Simulation summary

compound	space group	method	computed band gap [eV]
triclinic MgCu2SiS2TeSe	P1	sX-LDA	1.92